{"formula": "FeBe8Ge3Si4P16", "sg": "I-4, no. 82", "xc": "r2SCAN meta-GGA", "cell volume per atom [A^3/atom]": 17.0}
{"formula": "Ba7Sr8CrO16", "sg": "C2/m", "xc": "r²SCAN0", "cell volume per atom [A^3/atom]": 18.4}